We ran r2SCAN + T-matrix and Boltzmann transport on hydrogen replacing oxygen in monoclinic hafnium oxide (space group No. 14) (threefold O site, charge -1, H relaxed off the site, no free-carrier scattering, 1e20 defects/cm³, averaged over directions) (remark: this method missed its lab check on dopants that give free carriers; the defect's scattering is probably a little low; the change in the bonds probably reaches beyond the atoms calculated; the host's anharmonic force constants fit less well than usual) and found that its lattice thermal conductivity (T = 300 K, boundary mean free path Λ_b = 20 nm) is 4.58 W/m-K, its lattice thermal conductivity (T = 300 K, boundary mean free path Λ_b = 100 nm) is 6.56 W/m-K and its lattice thermal conductivity (T = 300 K, boundary mean free path Λ_b = 1000 nm) is 8.84 W/m-K.
When an interstitial boron atom in cubic diamond (carbon) (charge +1, no free-carrier scattering) is calculated with PBEsol (partly with r2SCAN force constants) + T-matrix and Boltzmann transport (remark: the same calculation in r2SCAN missed its lab check on dopants that give free carriers; from a small supercell, whose images affect the defect strongly), the κ_ph (T = 300 K, n_def = 1 × 10¹⁷ cm⁻³) is 2290 W/m-K, the κ_ph (T = 300 K, n_def = 1 × 10¹⁸ cm⁻³) is 2130 W/m-K, the lattice thermal conductivity (LTC) with 1 × 10^19 defects/cm^3 at T = 300 K is 1410 W/m-K and the lattice contribution to the thermal conductivity at 300 K with 1 × 10²⁰ defects per cm³ is 555 W/m-K.
We ran HSE06 (partly with r2SCAN force constants) + T-matrix and Boltzmann transport on substitutional yttrium in diamond-cubic germanium (charge +1, Y relaxed off the site, no free-carrier scattering, 1e20 defects/cm³) (remark: the same calculation in r2SCAN missed its lab check on dopants that give free carriers; from a small supercell, whose images affect the defect strongly; rough, as an atom is too loosely held to be harmonic) and found that its LTC at 300 K with the defect modelled solely by its mass difference ΔM is 65.2 W/m-K and its lattice thermal conductivity κ_L at 300 K including only the force-constant perturbation of the defect is 23.9 W/m-K.
We ran HSE06 (partly with r2SCAN force constants) + T-matrix and Boltzmann transport on silicon replacing aluminum in cubic aluminum phosphide (charge +1, no free-carrier scattering, 1e20 defects/cm³) (remark: the same calculation in r2SCAN missed its lab check on dopants that give free carriers; the defect's scattering is probably a little low) and found that its lattice thermal conductivity (T = 300 K, boundary mean free path Λ_b = 20 nm) is 12.9 W/m-K, its lattice thermal conductivity (T = 300 K, boundary mean free path Λ_b = 100 nm) is 30.9 W/m-K and its lattice thermal conductivity (T = 300 K, boundary mean free path Λ_b = 1000 nm) is 61.3 W/m-K.
When zirconium replacing tin in cassiterite (tin dioxide) (neutral, averaged over directions) is calculated with HSE06 (partly with r2SCAN force constants) + T-matrix and Boltzmann transport (remark: the same calculation in r2SCAN missed its lab check), the κ_ph (T = 300 K, n_def = 1 × 10¹⁷ cm⁻³) is 47.7 W/m-K, the κ_ph (T = 300 K, n_def = 1 × 10¹⁸ cm⁻³) is 47.7 W/m-K, the lattice thermal conductivity (LTC) with 1 × 10^19 defects/cm^3 at T = 300 K is 47.3 W/m-K, the lattice contribution to the thermal conductivity at 300 K with 1 × 10²⁰ defects per cm³ is 44.6 W/m-K and the κ_L at 300 K with 1 × 10²¹ defects/cm³ is 33.5 W/m-K.
When zinc replacing magnesium in magnesium oxide (MgO) (space group No. 225) (neutral, 1e20 defects/cm³) is calculated with r2SCAN + T-matrix and Boltzmann transport (remark: this method missed its lab check), the LTC at 300 K with the defect modelled solely by its mass difference ΔM is 45.8 W/m-K and the lattice thermal conductivity κ_L at 300 K including only the force-constant perturbation of the defect is 52.5 W/m-K.
We ran PBEsol (partly with r2SCAN force constants) + T-matrix and Boltzmann transport on tungsten replacing indium in indium gallium zinc oxide (ZnInGaO4) (space group No. 160) (ordered model, charge +3, no free-carrier scattering, 1e20 defects/cm³) (remark: the same calculation in r2SCAN missed its lab check on dopants that give free carriers; the defect's scattering is probably a little low; the change in the bonds probably reaches beyond the atoms calculated; the real, disordered material conducts heat much less well) and found that its κ_L (⊥ c, 300 K) is 16.0 W/m-K and its κ_ph(300 K) along c is 12.9 W/m-K.
We ran HSE06 (partly with r2SCAN force constants) + T-matrix and Boltzmann transport on tin replacing gallium in cubic gallium phosphide (charge +1, no free-carrier scattering) (remark: the same calculation in r2SCAN missed its lab check on dopants that give free carriers; the defect's scattering is probably a little low) and found that its κ_ph (T = 300 K, n_def = 1 × 10¹⁷ cm⁻³) is 114 W/m-K, its κ_ph (T = 300 K, n_def = 1 × 10¹⁸ cm⁻³) is 112 W/m-K, its lattice thermal conductivity (LTC) with 1 × 10^19 defects/cm^3 at T = 300 K is 100 W/m-K, its lattice contribution to the thermal conductivity at 300 K with 1 × 10²⁰ defects per cm³ is 62.3 W/m-K and its κ_L at 300 K with 1 × 10²¹ defects/cm³ is 27.7 W/m-K.
When mercury replacing gallium in wurtzite gallium nitride (space group No. 186) (charge -1, no free-carrier scattering, 1e20 defects/cm³, averaged over directions) is calculated with HSE06 (partly with r2SCAN force constants) + T-matrix and Boltzmann transport (remark: the same calculation in r2SCAN missed its lab check on dopants that give free carriers; the defect's scattering is probably a little low; from a small supercell, whose images affect the defect strongly), the lattice thermal conductivity (T = 300 K, boundary mean free path Λ_b = 20 nm) is 16.9 W/m-K, the lattice thermal conductivity (T = 300 K, boundary mean free path Λ_b = 100 nm) is 36.2 W/m-K and the lattice thermal conductivity (T = 300 K, boundary mean free path Λ_b = 1000 nm) is 59.2 W/m-K.
When scandium replacing zinc in B4 zinc oxide (charge +1, no free-carrier scattering, averaged over directions) is calculated with HSE06 (partly with r2SCAN force constants) + T-matrix and Boltzmann transport (remark: the same calculation in r2SCAN missed its lab check on dopants that give free carriers; the defect's scattering is probably a little low), the κ_ph (T = 300 K, n_def = 1 × 10¹⁷ cm⁻³) is 54.1 W/m-K, the κ_ph (T = 300 K, n_def = 1 × 10¹⁸ cm⁻³) is 54.1 W/m-K, the lattice thermal conductivity (LTC) with 1 × 10^19 defects/cm^3 at T = 300 K is 53.3 W/m-K, the lattice contribution to the thermal conductivity at 300 K with 1 × 10²⁰ defects per cm³ is 47.4 W/m-K and the κ_L at 300 K with 1 × 10²¹ defects/cm³ is 28.9 W/m-K.
When hydrogen replacing nitrogen in β-silicon nitride (2c (on the threefold axis) N site, charge +2, no free-carrier scattering, averaged over directions) is calculated with HSE06 (partly with r2SCAN force constants) + T-matrix and Boltzmann transport (remark: the same calculation in r2SCAN missed its lab check on dopants that give free carriers; the defect's scattering is probably a little low; this method makes the pure crystal's conductivity far too high; rough, as a distortion around the defect is nearly unstable), the κ_ph (T = 300 K, n_def = 1 × 10¹⁷ cm⁻³) is 204 W/m-K, the κ_ph (T = 300 K, n_def = 1 × 10¹⁸ cm⁻³) is 200 W/m-K, the lattice thermal conductivity (LTC) with 1 × 10^19 defects/cm^3 at T = 300 K is 171 W/m-K, the lattice contribution to the thermal conductivity at 300 K with 1 × 10²⁰ defects per cm³ is 93.7 W/m-K and the κ_L at 300 K with 1 × 10²¹ defects/cm³ is 37.8 W/m-K.
When scandium replacing silicon in zinc-blende silicon carbide (charge -1, no free-carrier scattering, 1e20 defects/cm³) is calculated with HSE06 (partly with r2SCAN force constants) + T-matrix and Boltzmann transport (remark: the same calculation in r2SCAN missed its lab check on dopants that give free carriers; may not be converged in the phonon mesh; from a small supercell, whose images affect the defect strongly), the LTC at 300 K with the defect modelled solely by its mass difference ΔM is 407 W/m-K.